Computed values

[r2SCAN] MgRh₆Ge₃P (P-6m2, #187): unscreened plasma energy of free electrons = 3.38 eV, least unscreened plasma energy over polarisations = 3.10 eV, lowest plasmon = 19.53 eV, sunlight absorbed by an opaque piece = 47 %, daylight through a 10 nm film = 25 %, width of hyperbolic range = 0.00 eV
[r2SCAN] Y2RhSb (Amm2): unscreened plasma energy of free electrons = 1.86 eV, least unscreened plasma energy over polarisations = 0.93 eV, lowest plasmon = 14.00 eV, sunlight absorbed by an opaque piece = 49 %, daylight through a 10 nm film = 25 %, width of hyperbolic range = 0.00 eV
[r2SCAN] CaAg₂Ge₂ (I4/mmm, #139): unscreened plasma energy of free electrons = 5.40 eV, least unscreened plasma energy over polarisations = 4.93 eV, sunlight absorbed by an opaque piece = 46 %, daylight through a 10 nm film = 40 %, mean interband ε2 from 800 to 2500 nm = 17
[r2SCAN] Ti₇TaN₈ (Fm-3m, #225): unscreened plasma energy of free electrons = 7.86 eV, lowest plasmon = 2.95 eV, width of clear window above plasmon = 0.00 eV, plasmonic quality −ε1/ε2 at 633 nm = 4.8, sunlight absorbed by an opaque piece = 19 %, daylight through a 10 nm film = 66 %
[r2SCAN] Sr₂Ga₃Ge (Fmmm, #69): unscreened plasma energy of free electrons = 2.31 eV, least unscreened plasma energy over polarisations = 2.03 eV, lowest plasmon = 12.24 eV, sunlight absorbed by an opaque piece = 56 %, daylight through a 10 nm film = 21 %, width of hyperbolic range = 0.04 eV
[r2SCAN] SrCa₂Pd (Cmcm, #63): unscreened plasma energy of free electrons = 2.60 eV, least unscreened plasma energy over polarisations = 2.29 eV, lowest plasmon = 5.84 eV, plasmonic quality −ε1/ε2 at 633 nm = 1.3, sunlight absorbed by an opaque piece = 34 %, daylight through a 10 nm film = 55 %
[r2SCAN+rVV10] Y₄SiTe₃ (Cmmm, #65): unscreened plasma energy of free electrons = 3.48 eV, least unscreened plasma energy over polarisations = 3.33 eV, lowest plasmon = 15.74 eV, sunlight absorbed by an opaque piece = 62 %, daylight through a 10 nm film = 48 %, width of hyperbolic range = 0.00 eV
[r2SCAN] Y4Ru3Rh (Pmmm): unscreened plasma energy of free electrons = 6.19 eV, least unscreened plasma energy over polarisations = 5.89 eV, lowest plasmon = 11.55 eV, plasmonic quality −ε1/ε2 at 633 nm = 0.17, sunlight absorbed by an opaque piece = 41 %, daylight through a 10 nm film = 39 %
[r2SCAN] Ca₂Au₄Ga₃Sn (P-4m2, #115): unscreened plasma energy of free electrons = 5.49 eV, least unscreened plasma energy over polarisations = 3.87 eV, lowest plasmon = 12.07 eV, plasmonic quality −ε1/ε2 at 633 nm = 0.78, sunlight absorbed by an opaque piece = 30 %, daylight through a 10 nm film = 30 %
[r2SCAN] Zr₄PdPt₃ (Pm, #6): unscreened plasma energy of free electrons = 3.15 eV, least unscreened plasma energy over polarisations = 2.69 eV, lowest plasmon = 13.45 eV, sunlight absorbed by an opaque piece = 46 %, daylight through a 10 nm film = 26 %, width of hyperbolic range = 0.00 eV
[r2SCAN] W5P4 (I4/m): unscreened plasma energy of free electrons = 3.88 eV, least unscreened plasma energy over polarisations = 2.69 eV, lowest plasmon = 23.31 eV, sunlight absorbed by an opaque piece = 49 %, daylight through a 10 nm film = 20 %, width of hyperbolic range = 0.00 eV
[r2SCAN] TiRuRh6 (P4/mmm): unscreened plasma energy of free electrons = 5.65 eV, lowest plasmon = 9.43 eV, plasmonic quality −ε1/ε2 at 633 nm = 0.39, sunlight absorbed by an opaque piece = 25 %, daylight through a 10 nm film = 8 %, width of hyperbolic range = 0.00 eV
[r2SCAN] ordered SrAg₃Ga₀.₅Al₀.₅ (C2/m, #12): unscreened plasma energy of free electrons = 3.83 eV, least unscreened plasma energy over polarisations = 3.67 eV, lowest plasmon = 8.11 eV, plasmonic quality −ε1/ε2 at 633 nm = 0.79, sunlight absorbed by an opaque piece = 30 %, daylight through a 10 nm film = 33 %
[r2SCAN] Ba₂Pd₆GaGe (C2/m, #12): unscreened plasma energy of free electrons = 3.04 eV, least unscreened plasma energy over polarisations = 2.72 eV, lowest plasmon = 10.50 eV, sunlight absorbed by an opaque piece = 48 %, daylight through a 10 nm film = 25 %, width of hyperbolic range = 0.00 eV
[r2SCAN] Pt₃Cu₂ (R-3m, #166): unscreened plasma energy of free electrons = 7.23 eV, least unscreened plasma energy over polarisations = 5.51 eV, plasmonic quality −ε1/ε2 at 633 nm = 0.83, sunlight absorbed by an opaque piece = 26 %, daylight through a 10 nm film = 24 %, width of hyperbolic range = 0.00 eV
[r2SCAN] Ni2Ge (P21/m): unscreened plasma energy of free electrons = 3.63 eV, least unscreened plasma energy over polarisations = 2.82 eV, lowest plasmon = 18.85 eV, plasmonic quality −ε1/ε2 at 633 nm = 0.32, sunlight absorbed by an opaque piece = 39 %, daylight through a 10 nm film = 26 %